rev-vdW-DF2 predicts that the reaction RuCp2* → Ru(Cp)* + (Cp)* on Ru(10-11) (remark: this method missed its lab check; the saddle is mainly another motion than the bond's breaking) has an energy of the transition state relative to the gas-phase reactant of -0.08 eV.